| Compound | Case | Method | Result |
|---|---|---|---|
| subsurface interstitial F under the Si-terminated tetragonal MoSi2(112) surface | the most weakly bound atom of an adsorbed layer of 9.7 F atoms/nm² (8 per cell), with the others left on the surface, most stable site up to 2.15 Å deep | rev-vdW-DF2 | height of the fluorine atom over the uppermost atoms of the pristine surface -2.31 Å; closest fluorine–silicon contact distance 1.76 Å; closest fluorine–molybdenum contact distance 2.15 Å; d(F–F) to the nearest other atom of the adlayer 4.01 Å; F Bader charge -0.94 e |
| F adsorbed on Mo(110) | F adlayer at 10.7 at./nm² (6 at./cell), energetically preferred site of the most weakly held atom, rest of the layer still on the surface | rev-vdW-DF2 | height of the fluorine atom over the uppermost atoms of the pristine surface 1.56 Å; closest fluorine–molybdenum contact distance 2.11 Å; d(F–F) to the nearest other atom of the adlayer 2.66 Å; F Bader charge -0.67 e |
| atomic F on the stepped Ir(211) surface | the most weakly bound atom of an adsorbed layer of 9.6 F atoms/nm² (7 per cell), with the others left on the surface, most stable site | rev-vdW-DF2 | height of the fluorine atom over the uppermost atoms of the pristine surface 1.17 Å; closest fluorine–iridium contact distance 1.94 Å; d(F–F) to the nearest other atom of the adlayer 2.84 Å; F Bader charge -0.49 e |